At the HSE06@PBE level, K2CdF2I2 (#123) shows a computed energy gap of 3.60 eV.